Simulation summary

According to r²SCAN with HSE06 band edges, K_Ga in cubic GaAl3P4 (P-43m, no. 215) (ordered phase of the alloy) (remark: a further charge may be stable) has a max. stable charge state q of 1 e and a lowest stable net charge of -2 e.

According to r²SCAN+rVV10 with HSE06 band edges, Ni_i in galena (PbS) (remark: a lower state may be missing; a further charge may be stable; a charge may not be stable; this method missed its lab check) has a max. stable charge state q of 2 e.

According to r²SCAN with HSE06 band edges, C_O in tetragonal perovskite BaTiO3 (Wyckoff 2c, CN = 2 (Ti), d_avg = 1.99 Å) (remark: the perfect host is probably unstable at 0 K) has a max. stable charge state q of 6 e.

At the DD-RSH-CAM level, F_Se in cubic MgZn3Se4 (P-43m, no. 215) (ordered phase of the alloy) (remark: this method missed its lab check) shows a max. stable charge state q of 1 e and a lowest stable net charge of -1 e.

At the r²SCAN+rVV10 with HSE06 band edges level, Cd_As in monoclinic As2Se3 (4e Wyckoff site, 3 Se neighbours, mean distance 2.42 Å) (remark: a charge may not be stable; this method missed its lab check) shows a max. stable charge state q of 3 e.

At the DD-RSH-CAM level, Er_Mo in 3R-MoS2 (remark: this method missed its lab check) shows a max. stable charge state q of 0.00 e.

At the HSE06 level, Sb_Zn in cubic Zn4SeS3 (P-43m, no. 215) (ordered phase of the alloy) (remark: a charge may not be stable) shows a max. stable charge state q of 3 e.

According to r²SCAN with HSE06 band edges, C_In in cubic InAl3As4 (P-43m, no. 215) (ordered phase of the alloy) (remark: this method missed its lab check) has a max. stable charge state q of 1 e and a lowest stable net charge of -1 e.

According to DD-RSH-CAM, Cu_Hf in 1T-HfS2 (P-3m1, no. 164) (remark: this method missed its lab check) has a max. stable charge state q of 0.00 e.

According to DD-RSH-CAM, S on As's site in Ga7AlAs8 (F-43m) (an ordered alloy, on the 16e site with 1 Al + 3 Ga neighbours at a mean 2.45 Å) (remark: this method missed its lab check) has a max. stable charge state q of 1 e and a lowest stable net charge of 0.00 e.

At the r²SCAN with HSE06 band edges level, N_i in tetragonal InAlP2 (P-4m2, no. 115) (remark: a lower state may be missing) shows a max. stable charge state q of 1 e and a lowest stable net charge of -1 e.

At the HSE06 level, Er_Ca in fluorite CaF2 (remark: a further charge may be stable; this method missed its lab check) shows a max. stable charge state q of 1 e and a lowest stable net charge of 0.00 e.

According to HSE06, Cl_i in cubic Mg3CdTe4 (P-43m, no. 215) (ordered phase of the alloy) (remark: a lower state may be missing; a further charge may be stable; the guest may have taken a host atom's site; this method missed its lab check) has a max. stable charge state q of 1 e.

At the HSE06 level, Fe_Mg in orthorhombic MgZnO2 (Pmc21, no. 26) (ordered phase of the alloy) (remark: this method missed its lab check) shows a max. stable charge state q of 1 e and a lowest stable net charge of 0.00 e.

At the HSE06 level, K_i in rhombohedral Bi2Se3 (remark: a lower state may be missing; this method missed its lab check) shows a max. stable charge state q of 1 e and a lowest stable net charge of 0.00 e.

According to r²SCAN with HSE06 band edges, Ge_Al in cubic Al8SbAs7 (F-43m, no. 216) (ordered alloy, 16e site, 3 As + 1 Sb neighbours at a mean 2.49 Å) (remark: a further charge may be stable; this method missed its lab check) has a max. stable charge state q of 1 e and a lowest stable net charge of 0.00 e.

According to HSE06, Sn_In in cubic InAl3P4 (P-43m, no. 215) (ordered phase of the alloy) (remark: a further charge may be stable; this method missed its lab check) has a max. stable charge state q of 1 e and a lowest stable net charge of 0.00 e.

According to r²SCAN with HSE06 band edges, Hf_Si in orthorhombic Si2CN4 (Aea2, no. 41) (remark: a further charge may be stable) has a max. stable charge state q of 0.00 e.

At the r²SCAN with HSE06 band edges level, Re_Al in monoclinic InAl7N8 (Cm, no. 8) (ordered-alloy cell, site 4b, N coordination number 4, mean interatomic distance to these N atoms 1.90 Å) (remark: a charge may not be stable) shows a max. stable charge state q of 4 e.

At the DD-RSH-CAM level, Li_Zr in HfZrO4 (P21, no. 4) (ordered phase of the alloy) shows a max. stable charge state q of 2 e and a lowest stable net charge of -3 e.

At the r²SCAN with HSE06 band edges level, Se_P in zinc-blende AlP (F-43m, no. 216) (remark: a further charge may be stable; this method missed its lab check) shows a max. stable charge state q of 1 e and a lowest stable net charge of 0.00 e.

At the r²SCAN+rVV10 with HSE06 band edges level, Zn_i in stibnite (Sb2S3) (remark: a further charge may be stable; a lower state may be missing) shows a max. stable charge state q of 2 e and a lowest stable net charge of 0.00 e.

According to DD-RSH-CAM, interstitial Ru in Al7BN8 (Cm) (an ordered alloy) (remark: a lower state may be missing; this method missed its lab check) has a max. stable charge state q of 4 e.

According to r²SCAN with HSE06 band edges, interstitial Pt in GaAl7N8 (Cm) (an ordered alloy) (remark: a further charge may be stable; a lower state may be missing) has a max. stable charge state q of 4 e and a lowest stable net charge of -2 e.